Calculated properties

With r2SCAN+D3(BJ), we obtain for P_S (site 1 of 4) in Bi3InS6 in Cmc2_1 (sublattice concentration 1/24) a net magnetic moment of the simulation cell (spin only) of 1 Bohr magnetons and a maximum local spin moment of 0.416 Bohr magnetons. Calculations on a neutral Li-on-Ca antisite (8-fold site) in Li4Ca3Si2N6 in C2/m (30-atom cell) with MGGAC (remark: doubtful: the moment doesn't fit the electron count, so bands are partly filled on this k-mesh) yield a net magnetic moment of the simulation cell (spin only) of 0.690 Bohr magnetons and a maximum local spin moment of 0.055 Bohr magnetons.